hexagonal Ti5Si3 [P6_3/mcm, No. 193], Ta diffusing by the vacancy mechanism, on Ti's site, paired with a vacancy of Ti
functional: PBEsol on r2SCAN geometries
remark: not checked against measurements
solute–vacancy binding enthalpy at 0 K (positive when the pair is bound): 0.03 eV

cubic HfN [Fm-3m, No. 225], Mn diffusing by the vacancy mechanism, on N's site, paired with a vacancy of N
functional: RPBE on r2SCAN geometries
remark: not checked against measurements
solute–vacancy binding enthalpy at 0 K (positive when the pair is bound): 0.09 eV

HfB2 [P6/mmm], Cu migration by the vacancy mechanism, on Hf's site, paired with a vacancy of Hf
functional: RPBE on r2SCAN geometries
remark: not checked against measurements; may not be converged with the cell's size
solute–vacancy binding enthalpy at 0 K (positive when the pair is bound): -0.12 eV

hexagonal AlTi2C [P6_3/mmc, No. 194], Cu diffusing by the vacancy mechanism, on Al's site, paired with a vacancy of Al
functional: PBEsol on r2SCAN geometries
remark: not checked against measurements
solute–vacancy binding enthalpy at 0 K (positive when the pair is bound): 0.14 eV

cubic ScAl3 [Pm-3m, No. 221], Nb diffusing by the vacancy mechanism, on Al's site, paired with a vacancy of Al
functional: optB86b-vdW on r2SCAN geometries
remark: not checked against measurements
solute–vacancy binding enthalpy at 0 K (positive when the pair is bound): 0.07 eV

tetragonal Al3Ti [I4/mmm, No. 139], In diffusing by the vacancy mechanism, on Al's site, paired with a vacancy of Al
functional: PBEsol on r2SCAN geometries
remark: not checked against measurements
solute–vacancy binding enthalpy at 0 K (positive when the pair is bound): 0.17 eV

cubic AlRu [Pm-3m, No. 221], Ni diffusing by the vacancy mechanism, on Ru's site, paired with a vacancy of Ru
functional: RPBE on r2SCAN geometries
remark: not checked against measurements
solute–vacancy binding enthalpy at 0 K (positive when the pair is bound): 0.10 eV

tetragonal Ti2N [P4_2/mnm, No. 136], Mo diffusing by the vacancy mechanism, on Ti's site, paired with a vacancy of Ti
functional: RPBE on r2SCAN geometries
remark: not checked against measurements
solute–vacancy binding enthalpy at 0 K (positive when the pair is bound): 0.21 eV

TiAlN2 [I41/amd], Mn migration by the vacancy mechanism, an ordered alloy, on N's site, paired with a vacancy of N
functional: optB86b-vdW on r2SCAN geometries
remark: not checked against measurements
solute–vacancy binding enthalpy at 0 K (positive when the pair is bound): 0.80 eV

hexagonal TiB2 [P6/mmm, No. 191], Al diffusing by the vacancy mechanism, on Ti's site, paired with a vacancy of Ti
functional: RPBE on r2SCAN geometries
remark: not checked against measurements; may not be converged with the cell's size
solute–vacancy binding enthalpy at 0 K (positive when the pair is bound): 0.07 eV

tetragonal W2N [I4_1/amd, No. 141], Ti diffusing by the vacancy mechanism, on W's site, paired with a vacancy of W
functional: optB86b-vdW on r2SCAN geometries
remark: not checked against measurements; may be off by 1 eV or more, as the host rearranges round the W vacancy; the host's order may not be its lowest
solute–vacancy binding enthalpy at 0 K (positive when the pair is bound): 1.31 eV

trigonal Nb2N [P-31m, No. 162], Ag diffusing by the vacancy mechanism, on Nb's site, paired with a vacancy of Nb
functional: RPBE on r2SCAN geometries
remark: not checked against measurements
solute–vacancy binding enthalpy at 0 K (positive when the pair is bound): 0.34 eV

trigonal Ta2C [P-3m1, No. 164], Ru diffusing by the vacancy mechanism, on Ta's site, paired with a vacancy of Ta
functional: optB86b-vdW on r2SCAN geometries
remark: not checked against measurements; a structure wasn't relaxed in its final electronic state
solute–vacancy binding enthalpy at 0 K (positive when the pair is bound): 0.38 eV

cubic TaC [Fm-3m, No. 225], Ti diffusing by the vacancy mechanism, on Ta's site, paired with a vacancy of Ta
functional: PBEsol on r2SCAN geometries
remark: not checked against measurements
solute–vacancy binding enthalpy at 0 K (positive when the pair is bound): -0.09 eV

cubic TiN [Fm-3m, No. 225], Fe diffusing by the vacancy mechanism, on N's site, paired with a vacancy of N
functional: PBEsol on r2SCAN geometries
remark: not checked against measurements
solute–vacancy binding enthalpy at 0 K (positive when the pair is bound): 0.02 eV

cubic AlNi [Pm-3m, No. 221], Hf diffusing by the vacancy mechanism, on Al's site, paired with a vacancy of Al
functional: RPBE on r2SCAN geometries
remark: not checked against measurements
solute–vacancy binding enthalpy at 0 K (positive when the pair is bound): 0.41 eV

tetragonal Al2Cu [I4/mcm, No. 140], In diffusing by the vacancy mechanism, on Al's site, paired with a vacancy of Al
functional: optB86b-vdW on r2SCAN geometries
remark: not checked against measurements
solute–vacancy binding enthalpy at 0 K (positive when the pair is bound): 0.34 eV

orthorhombic TiSi2 [Fddd, No. 70], Co diffusing by the vacancy mechanism, on Ti's site, paired with a vacancy of Ti, axes a < b < c
functional: PBEsol on r2SCAN geometries
remark: not checked against measurements; a structure wasn't relaxed in its final electronic state
solute–vacancy binding enthalpy at 0 K (positive when the pair is bound): 0.45 eV

Mo2N [I41/amd], Al migration by the vacancy mechanism, on Mo's site, paired with a vacancy of Mo
functional: RPBE on r2SCAN geometries
remark: not checked against measurements; the host's order may not be its lowest; the perfect host can distort, which makes this less sure; the ideal crystal is unstable in this method; may not be converged with the cell's size
solute–vacancy binding enthalpy at 0 K (positive when the pair is bound): 0.00 eV

trigonal Ta2N [P-31m, No. 162], W diffusing by the vacancy mechanism, on Ta's site, paired with a vacancy of Ta
functional: PBEsol on r2SCAN geometries
remark: not checked against measurements
solute–vacancy binding enthalpy at 0 K (positive when the pair is bound): 0.21 eV

hexagonal Ti3SiC2 [P6_3/mmc, No. 194], Co diffusing by the vacancy mechanism, on Si's site, paired with a vacancy of Si
functional: RPBE on r2SCAN geometries
remark: not checked against measurements; the host rearranges differently round the pair and the lone vacancy
solute–vacancy binding enthalpy at 0 K (positive when the pair is bound): 0.12 eV

cubic HfC [Fm-3m, No. 225], Cu diffusing by the vacancy mechanism, on C's site, paired with a vacancy of C
functional: PBEsol on r2SCAN geometries
remark: not checked against measurements
solute–vacancy binding enthalpy at 0 K (positive when the pair is bound): 0.14 eV

cubic ZrC [Fm-3m, No. 225], Ru diffusing by the vacancy mechanism, on C's site, paired with a vacancy of C
functional: optB86b-vdW on r2SCAN geometries
remark: not checked against measurements
solute–vacancy binding enthalpy at 0 K (positive when the pair is bound): 0.58 eV

WC [P-6m2], Li migration by the vacancy mechanism, on W's site, paired with a vacancy of W
functional: RPBE on r2SCAN geometries
remark: not checked against measurements
solute–vacancy binding enthalpy at 0 K (positive when the pair is bound): 0.52 eV